GGA-PBEsol run on SnPbSe2 (R-3m), -2.4% biaxial strain in the (10-10) plane (remark: without LO-TO splitting) finished: highest-frequency Γ mode without LO–TO splitting = 147 cm-1
GGA-PBEsol run on ilmenite FeTiO3 (#148) finished: calculated VBM–CBM gap = 0.00 eV